Formula	Case	Method	Remark	E_(N−1) + E1 − EN (adsorbed clusters and isolated adatom) [eV]
Al_5 cluster on low-cristobalite SiO₂(101) with 4.9 single silanol groups per square nanometre	lowest form found, unreacted with the surface	rev-vdW-DF2	the same calculation in r2SCAN+rVV10 missed its lab check; may include a change of the surface itself; rests on an intact structure that is metastable against reacting with the surface	1.85